{"formula": "indium gallium zinc oxide", "sg": "R3m, no. 160", "case": "yttrium-for-zinc substitution, ordered model, q = +1", "xc": "DFT-HSE06", "remark": "its small supercell probably lowers the symmetry", "on-site force constant of Y along the softest direction [eV/Å²]": 19.2, "on-site force constant of Y along the intermediate principal axis [eV/Å²]": 19.2, "maximum principal value of the onsite force-constant tensor Φii of the yttrium atom [eV/Å²]": 21.8}
{"formula": "slab model of the orthorhombic Pca21 HfO₂ (011) surface (free-standing, 8 cation layers)", "case": "polarization axis c, -3% applied biaxial strain, 1 OH⁻ bound to the positively poled surface and as many H⁺ to the negatively poled one per 35 Å² cell", "xc": "r2SCAN+rVV10", "remark": "not checked against measurements; it may have no barrier to the lower form; only metastable", "Δd_7,8/d_bulk (cation layers counted from the positive-polarization face) [%]": -7.3}
{"formula": "bare, unpassivated amorphous Al₂O₃", "case": "Cl atom (in Cl3Ti; bonded to Ti; Cl-Ti 2.17 Å) of reacted TiCl4 (split into Cl3Ti (on Al and O) and Cl (on Al)), at a coverage of 0.90/nm²", "xc": "HSE06 ΔSCF on r2SCAN+rVV10 geometries", "remark": "its lab check passed, but had no case like this; one small patch, and a learned potential made the glass; other products may be lower", "Cl 2p3/2 core-electron binding energy (CEBE) from the adsorbate-free substrate's vacuum level on a scale anchored to one measured line [eV]": 205.37}
{"formula": "amorphous In2O3", "case": "O atom (bonded to 4 In at 2.11 to 2.30 Å) (the lower in coupling of 2 such), defect-free, quenched sample 3", "xc": "DFT-r2SCAN", "remark": "such values missed their lab check; a learned potential made the glass", "¹⁷O NMR quadrupolar coupling parameter C_Q [MHz]": 2.19, "electric-field-gradient (EFG) asymmetry η": 0.51}
{"formula": "Ruddlesden-Popper Sr3Ti2O7 with 1 Pb for Sr in 2 formula units", "case": "stress-free, space group P1, the ideal Ruddlesden-Popper cell's axes a ≤ b", "xc": "DFT (LDA)", "remark": "not checked against measurements; the cell is polar, so this may be a frozen ferroelectric's response; includes local shifts around the defects", "ionic polarization P_ion (nominal charges) [μC cm⁻²]": 6.3}
{"formula": "isolated Rh adatom at an Ta-alloyed A-type step edge on Rh(111) (Ta in alternate edge sites)", "xc": "transition-state theory on PBEsol", "remark": "the same calculation in r2SCAN+rVV10 missed its lab check on barriers; the added element's arrangement is assumed; the prefactor is assumed, and may be tenfold off", "frequency per pathway of exchange descent at the step edge at 25 °C [s⁻¹]": 29000, "frequency per pathway of exchange descent at the step edge at 100 °C [s⁻¹]": 1.1e+06, "frequency per pathway of exchange descent at the step edge at 250 °C [s⁻¹]": 7.1e+07, "frequency per pathway of exchange descent at the step edge at 400 °C [s⁻¹]": 7.1e+08}
{"formula": "bare (110) face of tungsten", "case": "reaction [C4H11O3P]* + Mo(PhEt)2 → [C4H11O3P]Mo(PhEt)* + PhEt (Mo(PhEt)2 = bis(ethylbenzene)molybdenum) at a full inhibitor layer of butylphosphonic acid (bound by BuPO3H2 → PC4H10O3* + ½ H2; 5.4 per nm²), 1.48 nm² supercell, gas pressure 10 Pa", "xc": "transition-state theory on r2SCAN+rVV10", "remark": "not checked against measurements; from a constrained structure, not a true saddle; the final products' energy is unknown; with estimated vibrations", "log10 of the net rate per site in s⁻¹ at 150 °C, ignoring competing reactions": -75.1, "log10 of the net rate per site in s⁻¹ at 250 °C, ignoring competing reactions": -61.4, "log10 of the net rate per site in s⁻¹ at 350 °C, ignoring competing reactions": -52.0}
{"formula": "CCCC adsorbed on the (111) facet of NiSi₂ with Si as the terminating layer", "xc": "rev-vdW-DF2", "remark": "the surface itself rearranges", "d(C_ads–Si_surf), shortest [Å]": 1.83, "d(C_ads–Ni_surf), shortest [Å]": 2.03, "d_max(C-C) within the adsorbate [Å]": 1.50}
{"formula": "the gas-phase reaction Sb(NMe2)2 → Sb(NMe2) + NMe2", "xc": "ωB97M(2)//PBE0-D3(BJ)", "remark": "not checked against measurements; a ground state's spin is unsure", "bond strength as the dissociation enthalpy at T = 298 K [kJ mol⁻¹]": 212.0}
{"formula": "elementary step CH₃N* + * → CH₂N* + H* on Ru(101̄1)", "xc": "rev-vdW-DF2", "remark": "not checked against measurements", "reaction energy for separately adsorbed reactants and products [eV]": 0.01}
{"formula": "reaction Sc(Me-amd)3* → Sc(CH3NC(CH3)NCH2)(Me-amd)2* + H* on Al/Sc-terminated Al3Sc(111)", "case": "Me-amd: N,N'-dimethylacetamidinate", "xc": "harmonic transition-state theory on r2SCAN+rVV10//rev-vdW-DF2", "remark": "the same calculation in rev-vdW-DF2 missed its lab check on barriers", "log₁₀ of the forward rate constant kf (s⁻¹) at 200 °C": 4.3, "log₁₀ of the forward rate constant kf (s⁻¹) at 300 °C": 5.9, "log₁₀ of the forward rate constant kf (s⁻¹) at 400 °C": 7.0, "log10 of the backward rate constant in site⁻¹ s⁻¹ at 300 °C and unit coverages": 2.8, "log10 of the reactive sticking coefficient at 300 °C": 0.0}
{"formula": "gas-phase dissociative ionization e⁻ + GeMe(OMe) → GeMe + OCH3⁺ (rearranged) + 2 e⁻", "xc": "ωB97M-V//ωB97X-D3(BJ)", "remark": "not checked against measurements", "reaction threshold energy from thermochemistry at 0 K [eV]": 10.99}
{"formula": "gas-phase dissociative electron attachment e⁻ + Me2NNH2 → (CH3)2NNH + H⁻", "case": "parent molecule: 1,1-dimethylhydrazine", "xc": "PBE0-D3(BJ)//ωB97X-D3(BJ)", "remark": "not checked against measurements", "reaction threshold energy from thermochemistry at 0 K [eV]": 2.63}
{"formula": "interstitial H near the interface of nitrided SiO2 on the polar faces of 4H-SiC", "case": "1.5 Å into the amorphous SiO2 from interface 1, the Si face, (0001), of 4H-SiC against nitrided SiO2, bonded to 1 C at charge +2, bonded to 1 C at charge -1", "xc": "DFT-HSE06", "remark": "one site in one model", "spin-only total magnetic moment of the supercell, charge state -1 [μB]": 0.00, "length of the shortest bond formed by the H atom, with C, charge state -1 [Å]": 1.097, "IAO charge of the H atom, charge state -1 [e]": 0.21}
{"formula": "the reaction TiI4* + Si* → TiI3* + SiI* on Si-terminated C54-TiSi2(111) precovered with 8.8 Si per nm²", "case": "1.36 nm² cell", "xc": "optB88-vdW//rev-vdW-DF2", "remark": "the same calculation in rev-vdW-DF2 missed its lab check on clean surfaces' barriers", "barrier height from the separately adsorbed reactants [eV]": 0.39, "ΔΔE_TS (covered − clean, each vs. gas phase) [eV]": 0.98}
{"formula": "solid Cu2(C10H17N2)2 (C10H17N2 has SMILES CC1(C)CC2CC(C)(C)[N-]C2=N1)", "case": "molecular crystal, orthorhombic, Pbca, Z = 4", "xc": "r2SCAN-D4//rev-vdW-DF2", "remark": "the same calculation in rev-vdW-DF2 missed its lab check on differences between like compounds; melting and decomposition are ignored; this method overstates metal-organics' vapor pressures, on average over tenfold", "log10 of the vapor pressure in Pa at 25 °C": -7.6, "log10 of the vapor pressure in Pa at 200 °C": 1.5, "log10 of the vapor pressure in Pa at 250 °C": 2.9, "log10 of the vapor pressure in Pa at 300 °C": 4.1, "T_subl at p_sat = 1 Torr [K]": 494}
{"formula": "a free-standing (111) film of 4 cation layers cut from polar orthorhombic (Pca21) Hf0.5Zr0.5O2", "case": "polar axis c, Hf and Zr in alternate planes, with 1 × (F⁻ added on the positive face and O replaced by F on the negative face) per 45 Å² cell", "xc": "PBEsol on r2SCAN+rVV10 geometries", "remark": "not checked against measurements", "surface energy (mean of both faces, relative to the crystal and free HF and H2O at 0 K) [J/m²]": 0.8, "energy above the monoclinic bulk (space group P21/c), with HF and H₂O referenced to the free molecules at 0 K [meV per cation]": 341.9, "total energy of the corresponding bulk phase relative to the bulk m-phase (P21/c) [meV per cation]": 55.2, "ΔE per added surface charge pair vs. the bare slab (HF consumed, H₂O released, ΔE < 0 is favorable) [eV]": -2.900, "vacuum level difference between the polar faces (positive minus negative) [eV]": 0.34}
{"formula": "TiF* + H* → Ti* + HF* over the N/Ti-terminated TiN (100) surface", "xc": "harmonic transition-state theory on rev-vdW-DF2", "remark": "this method missed its lab check on barriers; a structure isn't fully relaxed; freeing the products takes more than this barrier; a reactant or product has no intact minimum", "lg(kf/s⁻¹) at 200 °C, site-normalised, unit coverages": -9.4, "lg(kf/s⁻¹) at 300 °C, site-normalised, unit coverages": -5.4, "lg(kf/s⁻¹) at 400 °C, site-normalised, unit coverages": -2.7}
{"formula": "CO adsorbed on the clean MgO(100) surface", "case": "coverage 0.71 × 10¹⁴ cm⁻², molecular state", "xc": "r2SCAN+rVV10", "Bader charge on the adsorbate (net, positive for electron loss) [e]": -0.07, "E_vac(after adsorption) − E_vac(before adsorption) [eV]": -0.03}
{"formula": "monocation [Zn(NO₂)(H₂O)₄]⁺ in water solution", "case": "distorted octahedral, singlet, ligand bound by 2 O; ligand, in any protonation state: nitrite", "xc": "B3LYP-D4/C-PCM with no outer waters", "shortest Zn–O(ligand) bond length [Å]": 2.190, "longest bond length from Zn to the ligand's O [Å]": 2.232, "shortest Zn–O(aqua) bond length [Å]": 2.085, "longest Zn–water bond distance [Å]": 2.131}
{"formula": "tetragonal P4mm BaTiO₃(001) ferroelectric capacitor with Pt(001) electrodes under short-circuit boundary conditions", "case": "21 cation planes thick, ending in TiO2, fcc Pt strained to fit the film, abrupt single-domain model", "xc": "RPBE on r2SCAN+rVV10 geometries", "remark": "not checked against measurements; carriers spilled into the film in r2SCAN+rVV10, so barriers and fields reflect a pinned band edge, not the interface", "electric field across the film thickness (negative when opposing the polarisation) [MV/cm]": -1.3}
{"formula": "amorphous WO₃ with 4.1 × 10¹⁴ OH/cm² (model of W native oxide)", "case": "reaction O-H* + Ru(tmm)(CO)3 → O-Ru(CO)3(tmm·H)* (Ru(tmm)(CO)3 = tricarbonyl(trimethylenemethane)ruthenium) at a full inhibitor layer of butylphosphonic acid (bound by BuPO3H2 + OH* → PC4H10O3* + H2O; 1.4 per nm²), less one molecule per cell,, 1.46 nm² supercell", "xc": "optB88-vdW//r2SCAN+rVV10", "remark": "not checked against measurements; from a constrained structure, not a true saddle; one patch of a glass that a learned potential made", "apparent activation energy relative to the separated reactants [eV]": -0.24, "activation barrier relative to the adsorbed state [eV]": 0.67, "ETS(inhibited) − ETS(uninhibited), each at its best site [eV]": -0.36}
{"formula": "gas-phase dissociative ionization e⁻ + CoMe(CO)2 → CoMe(CO)⁺ + CO + 2 e⁻", "xc": "CCSD(T)//ωB97X-D3(BJ)", "remark": "not checked against measurements; a large triples correction", "reaction threshold energy from thermochemistry at 0 K [eV]": 8.83}
{"formula": "Si(100)-(2×1) with one OH and one H coadsorbed on each dimer in a non-alternating arrangement along the row", "case": "Cl atom (in ClMoO2; bonded to Mo) of the adsorbed product of the step O-H* + MoO2Cl2 → O-MoO2Cl* + HCl, at a coverage of 0.85/nm²", "xc": "r2SCAN on r2SCAN+rVV10 geometries", "remark": "the product may have lower forms; less sure, as electrons probably drifted into a level that the hole pulls down", "Cl Bader charge (core-hole state, incl. hole charge) [e]": 0.12, "adsorbate Bader electron gain in the core-hole state (overstates charge transfer)": 0.32}